First-principles data

At the r²SCAN level, Sr<sub>3</sub>Pd<sub>4</sub>Si<sub>2</sub> (C2/m) shows a shear elastic modulus of 19.2 GPa, a Young's modulus of elasticity of 52.0 GPa, a negative ratio of transverse to axial strain of 0.35, a theoretical density of 5.95 g/cm3, a bulk modulus (K) of 58.3 GPa and a universal anisotropy index (5G_V/G<sub>R</sub> + K<sub>V</sub>/K<sub>R</sub> − 6) of 0.92.

According to r²SCAN, BaAg<sub>3</sub>Zn<sub>2</sub> (Cmcm) has an occupation n_5p per Ba atom of 6.0, a DOS-weighted average of E − E<sub>F</sub> over occupied Ba 5p states of -14.23 eV, an occupation n_4d per Ag atom of 9.9, a DOS-weighted average of E − E<sub>F</sub> over occupied Ag 4d states of -5.12 eV, an occupation n_3d per Zn atom of 10 and a DOS-weighted average of E − E<sub>F</sub> over occupied Zn 3d states of -7.55 eV.